Simulation summary

| Compound | Space group | Functional | Result |
|---|---|---|---|
| LaRhPdAu | Pmmm, orthorhombic | r²SCAN | Fermi-level density of states g(EF) in the presence of SOC 0.38 per eV per atom |
| Ni2RuRh | Cm, monoclinic | r²SCAN | mean atomic volume 12.1 A^3/atom |
| Mn(BH4)2 | I41/acd | r²SCAN | E_hull 2 meV per atom; cohesive energy 3.24 eV atom⁻¹; theoretical density 1.59 g cm⁻³ |
| cesium strontium bromide | Pnma, orthorhombic | r²SCAN+rVV10 | E_f -2.28 eV atom⁻¹ |
| Sr2Mg3In2 | C2/m, monoclinic | r²SCAN | ⟨V_Bader⟩(Sr) 23.0 Å^3; ⟨V_Bader⟩(Mg) 17.0 Å^3; ⟨V_Bader⟩(In) 55.5 Å^3 |
| SrAl2Se4 | Cccm, orthorhombic | r²SCAN+rVV10 | number of electrons in occupied 3p states per Al atom 1.7; number of electrons in occupied 4p states per Se atom 4.8; selenium 4p band centre (filled states only, valence band top at zero) -1.77 eV |
| CaBiCr2O6 | Pmn21 | r²SCAN+U | 11 component of the elastic stiffness tensor in Voigt notation 295 GPa; 12 component of the elastic stiffness tensor in Voigt notation 132 GPa; 13 component of the elastic stiffness tensor in Voigt notation 142 GPa; 22 component of the elastic stiffness tensor in Voigt notation 295 GPa; 23 component of the elastic stiffness tensor in Voigt notation 136 GPa; 33 component of the elastic stiffness tensor in Voigt notation 291 GPa |
| K2Tl2Se2S | C2/m | r²SCAN+SOC | SOC-induced valence-band spin splitting 0.00 meV; valence-band spin-splitting coefficient α 0.00 eV Å; spin-orbit-induced spin splitting in the conduction band 0.00 meV; spin-splitting coefficient αCB 0.00 eV Å |
| C26H39Cl2N2O4Y | C2, monoclinic | r²SCAN+SOC | SOC-induced valence-band spin splitting 0.00 meV; spin-orbit-induced spin splitting in the conduction band 0.00 meV |
| nickel trifluoride | C2, monoclinic | r²SCAN+U | number of electrons in occupied 3d states per Ni atom 7.8; nickel 3d band centre (filled states only, valence band top at zero) -3.59 eV; number of electrons in occupied 2p states per F atom 5.6; fluorine 2p band centre (filled states only, valence band top at zero) -2.71 eV |
| La8In2Bi | C2/m | r²SCAN | spectral extent of optical hyperbolicity 0.00 eV; mean imaginary dielectric constant ε₂ due to interband transitions at wavelengths of 800 to 2500 nm 49 |
| Ti4CuC3 | P63/mmc | r²SCAN | Fermi-level DOS projected onto Ti 3d orbitals (per eV per Ti atom) 0.65; Fermi-level DOS projected onto Cu 3d orbitals (per eV per Cu atom) 0.15; Fermi-level DOS projected onto C 2p orbitals (per eV per C atom) 0.081 |